compound	space group	case	functional	remark	result
fluorinated β-Ga₂O₃(010) with 11.6×10¹⁴ F/cm²	-	ligand transfer F* + CH3OH → OCH3* + HF, which hands OCH3 to a top Ga atom (originally bonded to 3 F and 2 O), 1.37 nm² supercell	ωB97M-V//r2SCAN+rVV10	r2SCAN+rVV10 missed its lab check on barriers; the surface is metastable, as it has a lower form	activation energy Ea, referenced to the adsorbed state 1.16 eV; transition-state energy relative to the separated reactants -0.61 eV; ETS − E_products(ads) 0.75 eV; Ea,overall (largest rise from any state to a later one, incl. desorption) 1.55 eV
amorphous In-Zn oxide (In:Zn = 5:1)	-	In atom (bonded to 6 O; 3.11 Å from the defect) at interstitial H (charge +1; as a hydroxyl; nearest metals In at 2.4 Å, In at 2.6 Å, Zn at 2.8 Å, In at 2.8 Å and In at 2.8 Å)	LAK on r2SCAN geometries	such values missed their lab check, which had only other elements; a learned potential made the glass	QCC C_Q for In-115 -181 MHz
the reaction Ti(cyclo[CCHCHCHCHCH])* → Ti* + cyclo[CCHCHCHCHCH]* on Si/Ti-terminated C54-TiSi2(131) (axes a < b < c)	-	-	optB88-vdW//rev-vdW-DF2	this method puts whole depositions too far uphill	energy of reaction with all species adsorbed separately 0.66 eV
the reaction SiH2Cl2* → SiHCl2* + H* on Si-terminated PtSi(011) (axes b < a < c) precovered with 3.8 CH3 per nm²	-	1.58 nm² cell	RPBE//rev-vdW-DF2	not checked against measurements	energy of reaction with all species adsorbed separately -1.13 eV
ceria (CeO₂)	-	lithium substituting for cerium (Li_Ce)	r2SCAN	this charge state isn't settled	shortest Li–O separation, defect charge +3 1.93 Å; displacement of Li from the lattice site in charge state +3 0.81 Å
amorphous Ga-Zn-O with Ga:Zn = 1:1	-	Zn atom (neighbours O at 1.92, 1.98, 2.05 and 2.17 Å; nearest metal Ga at 2.82 Å; 2.34 Å from the defect) at an O vacancy with one H 2.5 Å away (charge 0; as H on metal; the missing O was bonded to 1 Ga and 2 Zn; the metals nearest to the vacant site are Ga at 1.6 Å, Zn at 1.7 Å, Zn at 2.3 Å, Ga at 3.2 Å and Ga at 3.4 Å)	LAK on r2SCAN geometries	a learned potential made the glass; this form is never the stable one in HSE06	s-like net spin within the atom's PAW radius -0.001 electrons; p spin population ρp inside the atom's PAW sphere 0.000 electrons; d spin density integrated over the atom's PAW sphere 0.004 electrons
HfO2	Pca21	C on O's site next to Y on Hf's site, charge 0, at a 4-fold site of O, C1 symmetry, atom: the defect's C, with 1 O, 3 Hf and 1 Y as neighbours	r2SCAN	-	on-site force constant along the stiffest axis (all other atoms fixed) 23.9 eV/Å²; second-largest eigenvalue of the single-atom Hessian (all other atoms frozen) 18.2 eV/Å²; on-site IFC (softest axis, other atoms fixed) 10.3 eV/Å²
amorphous InGaZnO₄	-	O atom (bonded to 2 Ga and 2 Zn; 3.93 Å from the defect) at interstitial H (charge +1; as a hydroxyl; nearest metals In at 2.5 Å, Zn at 2.5 Å, Zn at 2.5 Å, Ga at 2.8 Å and Zn at 3.1 Å)	r2SCAN	such values missed their lab check; a learned potential made the glass	C_Q(¹⁷O) 3.99 MHz; quadrupolar asymmetry parameter ηQ 0.38
HfZrO₄ (HZO)	Pc	lanthanum–tantalum defect pair (La_Hf–Ta_Hf), polar orthorhombic phase, Hf and Zr in alternate (001) planes, charge 0, atom: Ta with 7 O at 1.88 to 2.24 Å, part of the defect	r2SCAN ΔSCF	such values missed their lab check, which had only other elements; the frozen core may make Ta's shifts 10 to 20% too large	Ta 4f BE shift referenced to the tantalum-on-hafnium defect with charge +1 -0.25 eV; initial-state contribution to the Ta 4f core-level shift relative to substitutional Ta on the Hf site in charge state +1 -0.27 eV; final-state contribution to the Ta 4f core-level shift relative to Ta on the Hf site in charge state +1 0.02 eV
zinc-blende silicon carbide	-	phosphorus–hydrogen defect pair (P_Si–Hᵢ), 3C polytype, charge +1, spin 1/2, about C3v symmetry, nucleus: P with 1 H at 1.72 Å and 3 C at 1.77 Å, part of the defect and with the most spin	PBEsol on HSE06 geometries	this charge is never the stable one; the isotropic part lacks core polarization; in a test radical the isotropic part was over 25% off the all-electron value	isotropic ³¹P hyperfine coupling constant 241 MHz; ³¹P anisotropic hyperfine coupling constant b (A∥ = a + 2b) 139 MHz
hydroxylated (0001) surface of hexagonal La₂O₃ with 10.0 OH groups per nm²	-	O atom (in C2H3O2; bonded to C, and to La of the surface; accepting an H bond from O; one of 2 alike) of reacted acetic acid (split into C2H3O2 (on La) and H (on O)), surface coverage 0.83 nm⁻²	PBEsol ΔSCF on r2SCAN+rVV10 geometries	its lab check passed, but had no case like this; one of several forms of this termination; the surface is metastable, as it has a lower form; the substrate's O line converged slowly; other products may be lower; a little less sure, as it converged slowly	XPS chemical shift of O 1s from the substrate component 3.09 eV
H* on Rh(211) precovered with 1.7 hfac/nm²	-	1.78 nm² cell, hfac: hexafluoroacetylacetonate	optB88-vdW//rev-vdW-DF2	the same calculation in rev-vdW-DF2 missed its lab check on clean surfaces; the layer has a lower arrangement that the search missed; the search may have missed a lower arrangement of the layer; the clean surface's cell may differ in width	change in adsorption energy relative to the clean surface (positive = weaker binding) 0.02 eV